Computed values

r2SCAN predicts that V5P3N [P63/mcm] (remark: metallic, and in good metals electrons carry most of the heat) has a bulk modulus divided by modulus of rigidity of 1.93, a compressional wave velocity of 7.63 km s⁻¹, a vt of 4.22 km s⁻¹, an average sound velocity of 4.71 km s⁻¹, a Debye temperature (ΘD) of 623 K and a theoretical minimum κL of 1.8 W/m-K. r2SCAN gives TiVIr2 [P4/mmm] a V NQCC (absolute value) of 2.58 MHz and a highest ν_NQR(V) of 0.543 MHz. r2SCAN gives Ce2PrTbN4 [P2/m] a heat of formation of -1.71 eV atom⁻¹. r2SCAN gives Y5Al2As [I4/mcm] a DOS(EF) of 0.77 per eV per atom.